Calculated properties

## Ag3SiS4 [I-42m]
r2SCAN results
r2SCAN pairing gap variation over the Fermi surface, with spin-orbit correction if any: 25 %
clean-limit λL (r2SCAN, SOC-corrected where applicable): 127 nm
coherence length ξ of the defect-free superconductor from r2SCAN, with any correction for spin-orbit interaction: 44 nm
product λ⟨ω²⟩ of EPC constant and mean square phonon frequency in r2SCAN, with any SOC correction: 334 meV²
logarithmic average phonon frequency ω_log in r2SCAN, including any spin-orbit correction: 8.9 meV

## ZrTiN2 [R-3m]
r2SCAN results
r2SCAN pairing gap variation over the Fermi surface, with spin-orbit correction if any: 39 %
clean-limit λL (r2SCAN, SOC-corrected where applicable): 36 nm
coherence length ξ of the defect-free superconductor from r2SCAN, with any correction for spin-orbit interaction: 43 nm
product λ⟨ω²⟩ of EPC constant and mean square phonon frequency in r2SCAN, with any SOC correction: 1182 meV²
ωln: 29.7 meV

## Mo4N3 [Imm2]
r2SCAN results
r2SCAN pairing gap variation over the Fermi surface, with spin-orbit correction if any: 46 %
clean-limit λL (r2SCAN, SOC-corrected where applicable): 63 nm
coherence length ξ of the defect-free superconductor from r2SCAN, with any correction for spin-orbit interaction: 29 nm
product λ⟨ω²⟩ of EPC constant and mean square phonon frequency in r2SCAN, with any SOC correction: 1008 meV²
logarithmic average phonon frequency ω_log in r2SCAN, including any spin-orbit correction: 26.4 meV

## Mo5B6 [Cmmm]
r2SCAN results
r2SCAN pairing gap variation over the Fermi surface, with spin-orbit correction if any: 58 %
clean-limit λL (r2SCAN, SOC-corrected where applicable): 45 nm
coherence length ξ of the defect-free superconductor from r2SCAN, with any correction for spin-orbit interaction: 52 nm
product λ⟨ω²⟩ of EPC constant and mean square phonon frequency in r2SCAN, with any SOC correction: 941 meV²
ωln: 26.4 meV

## Y2AlGe2Si [Pnma]
r2SCAN results
r2SCAN pairing gap variation over the Fermi surface, with spin-orbit correction if any: 78 %
clean-limit λL (r2SCAN, SOC-corrected where applicable): 95 nm
coherence length ξ of the defect-free superconductor from r2SCAN, with any correction for spin-orbit interaction: 66 nm
product λ⟨ω²⟩ of EPC constant and mean square phonon frequency in r2SCAN, with any SOC correction: 199 meV²
ωln: 10.8 meV

## Zr6C2N [P42/mnm]
r2SCAN results
r2SCAN pairing gap variation over the Fermi surface, with spin-orbit correction if any: 93 %
clean-limit λL (r2SCAN, SOC-corrected where applicable): 66 nm
coherence length ξ of the defect-free superconductor from r2SCAN, with any correction for spin-orbit interaction: 338 nm
product λ⟨ω²⟩ of EPC constant and mean square phonon frequency in r2SCAN, with any SOC correction: 481 meV²
logarithmic average phonon frequency ω_log in r2SCAN, including any spin-orbit correction: 24.6 meV

## AlTi3N2 [P63/mmc]
r2SCAN results
r2SCAN pairing gap variation over the Fermi surface, with spin-orbit correction if any: 50 %
clean-limit London penetration depth: 89 nm
coherence length ξ of the defect-free superconductor from r2SCAN, with any correction for spin-orbit interaction: 70 nm
product λ⟨ω²⟩ of EPC constant and mean square phonon frequency in r2SCAN, with any SOC correction: 1149 meV²
logarithmic average phonon frequency ω_log in r2SCAN, including any spin-orbit correction: 38.1 meV

## MgTi3N4 [Cmmm]
r2SCAN results
r2SCAN pairing gap variation over the Fermi surface, with spin-orbit correction if any: 62 %
clean-limit λL (r2SCAN, SOC-corrected where applicable): 49 nm
coherence length ξ of the defect-free superconductor from r2SCAN, with any correction for spin-orbit interaction: 85 nm
product λ⟨ω²⟩ of EPC constant and mean square phonon frequency in r2SCAN, with any SOC correction: 1100 meV²
logarithmic average phonon frequency ω_log in r2SCAN, including any spin-orbit correction: 32.6 meV
pair-breaking current density in the absence of defects: 50 MA/cm²

## V8N [P42/mnm]
r2SCAN results
r2SCAN pairing gap variation over the Fermi surface, with spin-orbit correction if any: 24 %
clean-limit λL (r2SCAN, SOC-corrected where applicable): 66 nm
coherence length ξ of the defect-free superconductor from r2SCAN, with any correction for spin-orbit interaction: 48 nm
product λ⟨ω²⟩ of EPC constant and mean square phonon frequency in r2SCAN, with any SOC correction: 483 meV²
logarithmic average phonon frequency ω_log in r2SCAN, including any spin-orbit correction: 23.2 meV

## B1 ScS
r2SCAN results
r2SCAN pairing gap variation over the Fermi surface, with spin-orbit correction if any: 54 %
clean-limit λL (r2SCAN, SOC-corrected where applicable): 40 nm
coherence length ξ of the defect-free superconductor from r2SCAN, with any correction for spin-orbit interaction: 66 nm
product λ⟨ω²⟩ of EPC constant and mean square phonon frequency in r2SCAN, with any SOC correction: 324 meV²
logarithmic average phonon frequency ω_log in r2SCAN, including any spin-orbit correction: 16.2 meV

## LaAl4 [I4/mmm]
r2SCAN results
r2SCAN pairing gap variation over the Fermi surface, with spin-orbit correction if any: 32 %
clean-limit λL (r2SCAN, SOC-corrected where applicable): 48 nm
coherence length ξ of the defect-free superconductor from r2SCAN, with any correction for spin-orbit interaction: 422 nm
product λ⟨ω²⟩ of EPC constant and mean square phonon frequency in r2SCAN, with any SOC correction: 249 meV²
logarithmic average phonon frequency ω_log in r2SCAN, including any spin-orbit correction: 15.1 meV
Bc(0 K): 13 mT

## SmPd2Ga3 [P6/mmm]
r2SCAN results
r2SCAN pairing gap variation over the Fermi surface, with spin-orbit correction if any: 105 %
clean-limit λL (r2SCAN, SOC-corrected where applicable): 44 nm
coherence length ξ of the defect-free superconductor from r2SCAN, with any correction for spin-orbit interaction: 537 nm
λ × mean-squared phonon energy: 92.2 meV²
logarithmic average phonon frequency ω_log in r2SCAN, including any spin-orbit correction: 11.3 meV